With transition-state theory on r2SCAN+rVV10, we obtain for one Ar atom in amorphous-phase InGaZnO4 (single-cell bottleneck, center-to-nearest-atom distance 1.95 Å in the pristine glass, closest approach 2.51 Å between Ar and O) (remark: not checked against measurements; a learned potential made the glass; bonds of the glass change; the gas only turns or shifts at the saddle; the barrier is only a lower bound for its path; a lower path may be missing; the top is approximate, as no saddle converged; uncertain by an order of magnitude or more; a real film may be far more permeable) a cell-specific log10 permeability (mol/(m s Pa), dilute gas, T = 25 °C) of -76.8, a cell-specific log10 permeability (mol/(m s Pa), dilute gas, T = 200 °C) of -53.8 and a cell-specific log10 permeability (mol/(m s Pa), dilute gas, T = 400 °C) of -42.1. Calculations on one He atom in amorphous-phase Y2Si2O7 (at one cell's bottleneck, in a ring of 3 Y, 3 Si and 6 O atoms, centred 1.92 Å from the nearest atom of the undisturbed glass, closest contact He to O 2.19 Å) with transition-state theory on r2SCAN+rVV10 (remark: not checked against measurements; a learned potential made the glass; uncertain by an order of magnitude or more; a real film may be far more permeable) yield a cell-specific log10 permeability (mol/(m s Pa), dilute gas, T = 25 °C) of -27.9, a cell-specific log10 permeability (mol/(m s Pa), dilute gas, T = 200 °C) of -22.5, a cell-specific log10 permeability (mol/(m s Pa), dilute gas, T = 400 °C) of -19.8 and a cell-specific log10 permeability (mol/(m s Pa), dilute gas, T = 900 °C) of -17.0. With transition-state theory on r2SCAN+rVV10, we obtain for one Ar atom in amorphous SiO_x network with stoichiometry x = 1.5 (represented by Si44O66) (at one cell's bottleneck, in a ring of 7 Si and 5 O atoms, centred 2.28 Å from the nearest atom of the undisturbed glass, closest contact Ar to O 2.66 Å) (remark: not checked against measurements; the glass is a bond-switching model; the top is approximate, as no saddle converged; uncertain by an order of magnitude or more; a real film may be far more permeable) a cell-specific log10 permeability (mol/(m s Pa), dilute gas, T = 25 °C) of -35.9, a cell-specific log10 permeability (mol/(m s Pa), dilute gas, T = 200 °C) of -27.9, a cell-specific log10 permeability (mol/(m s Pa), dilute gas, T = 400 °C) of -23.9 and a cell-specific log10 permeability (mol/(m s Pa), dilute gas, T = 900 °C) of -19.7. With transition-state theory on rev-vdW-DF2 on r2SCAN+rVV10 geometries, we obtain for one CO2 molecule in amorphous-phase TiSi2O6 (remark: not checked against measurements; a learned potential made the glass; may hold only below about 10^3 Pa; for the intact gas, which may also react with the glass; uncertain by an order of magnitude or more; a real film may be far more permeable; in some cells counted from a lower form of the glass) a 5-cell median of log₁₀ permeability at 25 °C in the dilute limit, with permeability in mol·m/(m²·s·Pa) of -35.8. Calculations on one HF molecule in amorphous-phase GeS2 with transition-state theory on r2SCAN+rVV10 (remark: not checked against measurements; a learned potential made the glass; uncertain by an order of magnitude or more; a real film may be far more permeable) yield a 5-cell median of log₁₀ permeability at 200 °C in the dilute limit, with permeability in mol·m/(m²·s·Pa) of -14.0 and a 5-cell median of log₁₀ permeability at 400 °C in the dilute limit, with permeability in mol·m/(m²·s·Pa) of -14.2. Calculations on one Ar atom in amorphous MgAl2O4 (at one cell's bottleneck, in a ring of 4 Al, 1 Mg and 5 O atoms, centred 1.29 Å from the nearest atom of the undisturbed glass, closest contact Ar to Al 2.23 Å) with transition-state theory on r2SCAN+rVV10 (remark: not checked against measurements; a learned potential made the glass; bonds of the glass change; a lower path may be missing; uncertain by an order of magnitude or more; a real film may be far more permeable) yield a cell-specific log10 permeability (mol/(m s Pa), dilute gas, T = 25 °C) of -105.5, a cell-specific log10 permeability (mol/(m s Pa), dilute gas, T = 200 °C) of -71.8 and a cell-specific log10 permeability (mol/(m s Pa), dilute gas, T = 400 °C) of -54.7. With transition-state theory on r2SCAN+rVV10, we obtain for one N2 molecule in amorphous-phase TiO2 (at one cell's bottleneck, in a ring of 7 Ti and 7 O atoms, centred 1.51 Å from the nearest atom of the undisturbed glass, closest contact N to Ti 2.21 Å) (remark: not checked against measurements; a learned potential made the glass; bonds of the glass change; a lower path may be missing; uncertain by an order of magnitude or more; a real film may be far more permeable) a cell-specific log10 permeability (mol/(m s Pa), dilute gas, T = 25 °C) of -79.0, a cell-specific log10 permeability (mol/(m s Pa), dilute gas, T = 200 °C) of -55.6 and a cell-specific log10 permeability (mol/(m s Pa), dilute gas, T = 400 °C) of -43.7. Calculations on one Ar atom in amorphous-phase HfAl2O5 with transition-state theory on PBE0-D3(BJ) on r2SCAN+rVV10 geometries (remark: not checked against measurements; a learned potential made the glass; uncertain by an order of magnitude or more; a real film may be far more permeable; in some cells the top is approximate, as no saddle converged, or one of the path's saddles is unconfirmed, so the barrier may be too low, or a lower path may be missing) yield a 5-cell median of log₁₀ permeability at 25 °C in the dilute limit, with permeability in mol·m/(m²·s·Pa) of -102.0, a 5-cell median of log₁₀ permeability at 200 °C in the dilute limit, with permeability in mol·m/(m²·s·Pa) of -69.6 and a 5-cell median of log₁₀ permeability at 400 °C in the dilute limit, with permeability in mol·m/(m²·s·Pa) of -53.2. Calculations on one Ar atom in amorphous-phase La2Si2O7 (single-cell bottleneck, center-to-nearest-atom distance 1.72 Å in the pristine glass, closest approach 2.69 Å between Ar and O) with transition-state theory on r2SCAN+rVV10 (remark: not checked against measurements; a learned potential made the glass; bonds of the glass change; what the saddle joins is unconfirmed; the top is approximate, as no saddle converged; uncertain by an order of magnitude or more; a real film may be far more permeable) yield a cell-specific log10 permeability (mol/(m s Pa), dilute gas, T = 25 °C) of -60.7, a cell-specific log10 permeability (mol/(m s Pa), dilute gas, T = 200 °C) of -43.5, a cell-specific log10 permeability (mol/(m s Pa), dilute gas, T = 400 °C) of -34.8 and a cell-specific log10 permeability (mol/(m s Pa), dilute gas, T = 900 °C) of -25.9. With transition-state theory on PBE0-D3(BJ) on r2SCAN+rVV10 geometries, we obtain for one H2 molecule in amorphous Na2Si2O5 (remark: not checked against measurements; a learned potential made the glass; uncertain by an order of magnitude or more; a real film may be far more permeable; in some cells the top is approximate, as no saddle converged, or one of the path's saddles is unconfirmed, so the barrier may be too low, or a lower path may be missing) a 5-cell median of log₁₀ permeability at 25 °C in the dilute limit, with permeability in mol·m/(m²·s·Pa) of -25.1, a 5-cell median of log₁₀ permeability at 200 °C in the dilute limit, with permeability in mol·m/(m²·s·Pa) of -20.8 and a 5-cell median of log₁₀ permeability at 400 °C in the dilute limit, with permeability in mol·m/(m²·s·Pa) of -18.6.